DFT results

PET-OMAD-S+D3(BJ) (machine-learned potential) predicts that a substitutional sulfur impurity at the selenium site (S$_{\mathrm{Se}}$) (site 2 of 3) in Ga$_{4}$Se$_{3}$Te (No. 156) (on 1 of 12 sublattice sites) has a substitutional energy of -0.33 eV.